Calculated properties

| Formula | Space group | Functional | Volume [Å³ per atom] |
|---|---|---|---|
| Rb2Mn(SeO4)2·6H2O | P21/c | r2SCAN+U | 12 |
| Ga2CuPt4Ni | P4/mmm | DFT-r2SCAN | 14 |
| Sr3Pd4Si2 | C2/m | DFT-r2SCAN | 23 |
| MgZrPtAg | F-43m | DFT-r2SCAN | 18 |
| AlRu2Ge | Pmma | DFT-r2SCAN | 13 |
| Nb2CrRu | Fm-3m | DFT-r2SCAN | 15 |
| HgMg3Po4 | P-43m | r2SCAN+rVV10 | 37 |
| Ag2Ni3Ba | P6/mmm | DFT-r2SCAN | 18 |